Formula & Symmetry & System & observed & Method & Calculated direct gap E$_g$,dir [eV] \\
\hline
Ga1 Li1 S2 & I-42d & - & Ga1 Li1 S2 (Pna21): band gap 4.15 eV & r2SCAN meta-GGA & 3.626 \\
Ca2 Cd1 O6 W1 & R3 & - & - & B3LYP & 5.077 \\
Bi2 F1 O4 Tl1 & C2/m & - & - & PBE0 & 3.417 \\
Ga1 In3 N5 Sc1 & R3m & - & - & HSE06 hybrid DFT & 1.325 \\
Al1 As1 Se1 Zn1 & R3m & - & - & evGW0@PBEsol & 2.537 \\
Cl1 I2 Li3 & Imm2 & -0.75% biaxial strain in the (001) plane & - & HSE12s & 5.258 \\
Al1 B3 N4 & Pm & -1.5% uniaxial strain along [001] & - & HSE06 hybrid DFT & 5.015 \\
GaPOS3 & P1 & -2.4% uniaxial strain along [001] & - & GW (G0W0 from HSE06) & 5.244 \\